Sr4Ag2N in I4/mmm, #139
functional: r²SCAN
Re(ε) at 633 nm: 0.27
imaginary part of the dielectric constant at a wavelength of 633 nm: 6.5

Y2Ni9In in Cmmm, #65
functional: r²SCAN
shortest Ni–Ni bond length: 2.38 Å
minimum Ni–In interatomic distance: 2.50 Å
minimum Y–Ni interatomic distance: 2.79 Å

CIPS (CuInP2S6) in Cc
functional: r²SCAN+rVV10
linear pressure coefficient of Eg: 67.4 meV/GPa
calculated change in band gap per unit volumetric strain: -1.84 eV
calculated volume deformation potential of the minimum direct band gap: -1.86 eV
hydrostatic bulk modulus: 27.3 GPa

CsRbHfCl6 in P-31c, #163
functional: HSE06
calculated Eg: 5.66 eV

Ca4AgAl3 in Pmm2, #25
functional: r²SCAN
ΔHf: -0.25 eV/atom

Ag2MgMn2O6 in R-3, #148
functional: r²SCAN+U shifted to the HSE06 gap
static refractive index n(0): 2.44
high-frequency dielectric constant ε∞: 5.97
n(589 nm): 2.66
birefringence Δn at long wavelengths: 0.037
birefringence (λ = 589 nm): 0.048
direct absorption onset at α = 1 μm⁻¹: 2.65 eV

PrFeSi2 in Cmcm, #63
functional: r²SCAN
μ_net without 4f moments: 0.00 μB per formula unit

V2Mo8Al in C2/m, #12
functional: r²SCAN
minimum V–Mo interatomic distance: 2.63 Å
shortest Mo–Mo bond length: 2.64 Å
minimum Mo–Al interatomic distance: 2.72 Å

CoO2 in C2/m
functional: r²SCAN+U
mean atoms-in-molecules (AIM) charge on Co: 1.67 e
mean atoms-in-molecules (AIM) charge on O: -0.84 e

Ag2Cr2TiSe6 in P-31m, #162
functional: r²SCAN
bulk-to-shear modulus ratio: 3.34
vl: 3.88 km s⁻¹
transverse speed of sound: 1.79 km s⁻¹
mean sound speed: 2.02 km s⁻¹
Debye temperature TD: 218 K
κL,min: 0.54 W/(m K)

HfSnSe4 in C2/m
functional: HSE06
calculated lowest direct bandgap: 0.97 eV
calculated band-gap energy (incl. SOC): 0.08 eV
calculated SOC-corrected minimum direct gap: 0.79 eV

Ca2Rh5Ga2Ge in P4/mbm, #127
functional: r²SCAN
occupation n_4s per Ge atom: 1.4
mean energy of the filled germanium 4s states measured from the Fermi level: -9.54 eV
occupation n_4p per Ge atom: 2.8
mean energy of the filled germanium 4p states measured from the Fermi level: -3.88 eV